Computed values

Task: estimate the r2SCAN+rVV10 result for a free-standing (111) slab of monoclinic (P21/c) Hf0.5Zr0.5O2 with 5 cation layers (layer-by-layer Hf/Zr alternation, 2 O-to-NH substitution(s) per surface in a 49 Å² cell) (remark: not checked against measurements).
Answer: expansion (+) or contraction (−) of the 1–2 cation layer spacing relative to bulk (numbering starts at the outermost layer, both faces averaged) -1.4 % and expansion (+) or contraction (−) of the 2–3 cation layer spacing relative to bulk (numbering starts at the outermost layer, both faces averaged) 0.1 %

Task: estimate the r2SCAN+rVV10 result for a c-HfO2 (110) slab in vacuum (Fm-3m, 12 cation layers) (clean slab with symmetry constraints) (remark: this method missed its lab check; keeps its phase only while its symmetry is held).
Answer: expansion (+) or contraction (−) of the 1–2 cation layer spacing relative to bulk (numbering starts at the outermost layer, both faces averaged) -22.8 %, expansion (+) or contraction (−) of the 2–3 cation layer spacing relative to bulk (numbering starts at the outermost layer, both faces averaged) 14.7 %, expansion (+) or contraction (−) of the 3–4 cation layer spacing relative to bulk (numbering starts at the outermost layer, both faces averaged) -7.2 %, expansion (+) or contraction (−) of the 4–5 cation layer spacing relative to bulk (numbering starts at the outermost layer, both faces averaged) 4.3 %, expansion (+) or contraction (−) of the 5–6 cation layer spacing relative to bulk (numbering starts at the outermost layer, both faces averaged) -2.8 % and expansion (+) or contraction (−) of the 6–7 cation layer spacing relative to bulk (numbering starts at the outermost layer, both faces averaged) 2.3 %

Q: What does r2SCAN+rVV10 give for a slab model of the orthorhombic Pca21 ZrO2 (100) surface (free-standing, 6 cation layers) (unpassivated film, lattice optimized in the film plane, pre-relaxation areas, c is the polar axis) (remark: this method missed its lab check; the film left that phase as it relaxed, and what it became depends on the search)?
A: The expansion (+) or contraction (−) of the 1–2 cation layer spacing relative to bulk (numbering starts at the outermost layer, both faces averaged) is -6.1 %, the expansion (+) or contraction (−) of the 2–3 cation layer spacing relative to bulk (numbering starts at the outermost layer, both faces averaged) is 4.4 % and the expansion (+) or contraction (−) of the 3–4 cation layer spacing relative to bulk (numbering starts at the outermost layer, both faces averaged) is -6.5 %.